Calculated properties

Zr$_{7}$C$_{2}$N$_{5}$ [P-1], N-site O (site 1 of 3), 1 of 10 replaced; r2SCAN meta-GGA; average DOS within approximately ±0.4 eV of the Fermi level: 0.289 states/eV per atom
Rh$_{3}$InGaS$_{2}$ [R-3m]; r2SCAN meta-GGA; average DOS within approximately ±0.4 eV of the Fermi level: 0.382 states/eV per atom; Hill-averaged shear modulus G$_{H}$: 54.19 GPa; VRH Young's modulus: 141.5 GPa; c$_{11}$: 217.5 GPa; c$_{12}$: 80.23 GPa; c$_{13}$: 73.38 GPa
TaRhNiZn [I-4m2], (100) facet, 3.9 Å slab; r2SCAN+rVV10; surface energy σ: 2.6 J/m2
Au2Zn3 [P-3m1]; r2SCAN meta-GGA; E$_{form}$: -0.2 eV/atom
PdCo$_{2}$Sn$_{4}$ [P-1]; DFT (PBEsol); volume per atom: 18 Å3/atom
MgBeCdSe3 [Cc]; DFT (PBEsol); electron band mass: 0.16 m_e
Ba$_{4}$N$_{2}$HBr [R-3m], (11-20) facet, 6.0 Å slab; r2SCAN meta-GGA; ionisation energy: 2.4 eV
famatinite (Cu$_{3}$SbS$_{4}$), Sb-site Au, 1 of 4 replaced; r2SCAN meta-GGA; average DOS within approximately ±0.4 eV of the Fermi level: 0.383 states/eV per atom